At the HSE06 level, an O vacancy near the interface of Al2O3 on cation-terminated In0.5Ga0.5As(001) (4.5 Å into the amorphous Al2O3 from interface 2, the lower cation-terminated (001) face of In0.5Ga0.5As against Al2O3, at a site bonded to 3 Al) (remark: one site in one model; shallow levels aren't counted; a lower structure may be missing) shows a thermodynamically stable charge state for all Fermi levels in the In0.5Ga0.5As gap of 2 e.